Formula, Space group, System, Functional, Mean phonon thermal conductivity κph at 300 K from the Peierls-Boltzmann equation with a learned interatomic potential [W/(m·K)], Phonon thermal conductivity in the direction of highest conductivity at 300 K from Boltzmann transport calculations with an ML potential [W/(m·K)], "min. principal κL (300 K, BTE, MLIP) [W/(m·K)]", Highest-to-lowest directional ratio of lattice thermal conductivity κl at 300 K obtained by solving the BTE with a machine learning potential (MLP), Orientation-averaged phonon thermal conductivity at 300 K excluding phonon-isotope scattering (BTE with MLIP force constants) [W/(m·K)], Average phonon linewidth-to-frequency ratio at 300 K from the Boltzmann transport equation with a machine-learned interatomic potential [%]
SrCuO2F, Cmme, temperature: 300, "Boltzmann equation in PET-MAD, on a structure that the potential relaxed and DFT didn't", 9.61, 19.13, 4.15, 4.61, 9.70, 1.8
Rb2NaSbO3, P213, temperature: 300, "Boltzmann equation in PET-MAD, on a structure that the potential relaxed and DFT didn't", 0.74, 0.74, 0.74, 1.00, 0.74, 7.0